DFT results

Compound	Space group	System	Functional	Remark	Result
MoSSe	P6₃mc	uniaxially strained by +1.6% along [11̄00], zero transverse strain	GFN1-xTB (tight binding)	doubtful: it relaxed to a cell whose proportions differ from the given one's by over 8%	lowest optical phonon at the zone centre (negative if imaginary) 16.15 cm⁻¹
ScCd3C	Pm-3m	-	DFT-LDA	-	lowest optical phonon at the zone centre (negative if imaginary) -94.16 cm⁻¹
orthorhombic perovskite AlScO₃	-	-	GGA-PBE	-	lowest optical phonon at the zone centre (negative if imaginary) 141.0 cm⁻¹; mean electronic relative permittivity 4.448; long-wavelength refractive index (mean over directions) 2.109
rhombohedral LaAlO3	R-3c	+0.75% uniaxial strain along [11-20]	MACE-MPA-0 (machine-learned potential)	-	lowest optical phonon at the zone centre (negative if imaginary) 31.71 cm⁻¹
HfTiCl8	P2	+1.5% uniaxial strain along [001]	PBE+D3(BJ)	-	lowest optical phonon at the zone centre (negative if imaginary) 38.28 cm⁻¹; mean electronic relative permittivity 3.514
RuOCl₂	-	nanosheet, +1% in-plane biaxial strain	PET-MAD-S 1.6 (machine-learned potential)	-	lowest optical phonon at the zone centre (negative if imaginary) 134.0 cm⁻¹
Sr2HfSnO6	C2/m	-	MACE-MPA-0 (machine-learned potential)	-	lowest optical phonon at the zone centre (negative if imaginary) 74.20 cm⁻¹
Ni₃Pd	Fm3̄m	-	PET-OMat-S (machine-learned potential)	-	lowest optical phonon at the zone centre (negative if imaginary) 168.7 cm⁻¹
Ruddlesden–Popper Sn₂Ba₃O₇	-	-	SevenNet-0 (machine-learned potential)	-	lowest optical phonon at the zone centre (negative if imaginary) 65.94 cm⁻¹
Zn₅STe₄	R3m	-	PET-OMat-S (machine-learned potential)	-	lowest optical phonon at the zone centre (negative if imaginary) 28.44 cm⁻¹
In₂AsP	P4̄m2	-	GGA-PBE	-	lowest optical phonon at the zone centre (negative if imaginary) 57.59 cm⁻¹
VWN₂	P3m1	-	DFT-LDA	-	lowest optical phonon at the zone centre (negative if imaginary) 124.6 cm⁻¹